DFT results

Q: What does PBEsol give for O2SeSr3 [P-3m1, trigonal]?
A: The elastic constant C13 is 43.86 GPa, the elastic constant C33 is 123.4 GPa, the elastic constant C44 is 51.43 GPa, the Poisson's ratio (Hill average) is 0.249, the longitudinal speed of sound in a polycrystal is 5.026 km/s and the transverse speed of sound in a polycrystal is 2.907 km/s.

Task: estimate the PBE+D3 result for CaI2Li4Se2 [P4/mmm, tetragonal].
Answer: elastic constant C13 19.33 GPa, elastic constant C33 36.66 GPa, elastic constant C44 11.92 GPa, Poisson's ratio (Hill average) 0.303, longitudinal speed of sound in a polycrystal 3.524 km/s and transverse speed of sound in a polycrystal 1.872 km/s

Task: estimate the PBE result for AlAuSe2 [P6_3/mmc, hexagonal].
Answer: elastic constant C13 37.75 GPa, elastic constant C33 248.0 GPa, elastic constant C44 9.07 GPa, Poisson's ratio (Hill average) 0.336, longitudinal speed of sound in a polycrystal 3.666 km/s and transverse speed of sound in a polycrystal 1.823 km/s

Q: What does PBEsol give for Mg3SSeTe [P3m1, trigonal]?
A: The elastic constant C13 is 31.62 GPa, the elastic constant C33 is 73.50 GPa, the elastic constant C44 is 10.92 GPa, the Poisson's ratio (Hill average) is 0.361, the longitudinal speed of sound in a polycrystal is 4.464 km/s and the transverse speed of sound in a polycrystal is 2.081 km/s.